First-principles data

crystal & case & functional & ground-state Bader charge of As [e] & As Bader charge variation ΔQ with respect to the perfect lattice [e] \\
\hline
CuAu-I ordered As2GaIn & silver at the gallium position, In and Ga in alternate (001) planes (the real alloy is mostly random), charge -2, atom: As with 1 Ga at 2.41 Å, 1 Ag at 2.55 Å and 2 In at 2.58 Å, 2.5 Å from the defect & r²SCAN & -0.61 & 0.08 \\